formula	system	method	remark	result
aqueous reaction with reactants H<sub>2</sub>O and Ge(OH)<sub>2</sub>(SiH<sub>3</sub>)<sub>2</sub> and products Ge(OH)<sub>3</sub>(SiH<sub>3</sub>) and SiH<sub>4</sub>	pure water as a continuum only, non-dissociated solutes at 1 mol/L	ωB97M-V/SMD//B3LYP-D4	checked against only a few measurements	ΔG of reaction (25 °C) -41.9 kJ/mol; E<sub>el</sub>(products) − E<sub>el</sub>(reactants) -25.1 kJ/mol
reaction HCl + In(OH)<sub>2</sub>(NHInF(OH)(H<sub>2</sub>O))(H<sub>2</sub>O) → In(OH)<sub>2</sub>(NH<sub>2</sub>)(H<sub>2</sub>O) + InFCl(OH)(H<sub>2</sub>O) in water	pure water as a continuum only, non-dissociated solutes at 1 mol/L	ωB97M-V/C-PCM//B3LYP-D4	checked against only a few measurements	ΔG of reaction (25 °C) -74.8 kJ/mol
aqueous reaction with reactants H<sub>2</sub>O<sub>2</sub> and Si(GeH<sub>3</sub>)<sub>2</sub>(OSiH<sub>3</sub>)<sub>2</sub> and products H<sub>2</sub>O and Si(GeH<sub>3</sub>)(OGeH<sub>3</sub>)(OSiH<sub>3</sub>)<sub>2</sub>	pure water as a continuum only, non-dissociated solutes at 1 mol/L	r²SCAN-D4/SMD//B3LYP-D4	checked against only a few measurements	ΔG of reaction (25 °C) -463.4 kJ/mol
reaction HCl + Zn(OH)(OIn(OH)<sub>2</sub>(H<sub>2</sub>O))(H<sub>2</sub>O)<sub>2</sub> → InCl(OH)<sub>2</sub>(H<sub>2</sub>O) + Zn(OH)<sub>2</sub>(H<sub>2</sub>O)<sub>2</sub> in water	pure water as a continuum only, non-dissociated solutes at 1 mol/L	PBE0-D3(BJ)/SMD//B3LYP-D4	checked against only a few measurements	ΔG of reaction (25 °C) -28.6 kJ/mol